Simulation summary

compound; system; functional; Ta–F distance (bond broken in the reaction) [Å]; Ta-F Mayer bond order (bond broken by the reaction); Ge–F separation for the bond created by the reaction [Å]; germanium-fluorine bond order from Mayer analysis for the bond that the reaction forms
the reactant complex of the gas-phase abstraction TaF5 + GeH3 → TaF4 + GeH3F; doublet; ωB97X-D3(BJ); 1.88; 1.02; 3.15; 0.00